Formula & Space group & Case & Theory & Result \\
\hline
YLuO3 & P3m1 & ε_biax = +3% in the (0001) plane & PBE & reciprocal of the direction-averaged inverse hole effective mass 0.911 m0; energy difference ΔE with respect to the unstrained lattice 19.53 meV/atom; ⟨σ∥⟩ (tension positive) 7.555 GPa \\
BaSnZrTiO6 & F-43m & - & rSCAN & computed VBM–CBM gap 2.58 eV \\
YSc2AlN4 & C2 & ε_biax = +0.75% in the (100) plane & PBEsol & energy difference ΔE with respect to the unstrained lattice 1.724 meV/atom; ⟨σ∥⟩ (tension positive) 3.395 GPa \\
Sn & Ia-3 & - & PBE & density of electronic states g(E) within roughly 0.2 eV on either side of the Fermi level 0.288 states/eV per atom \\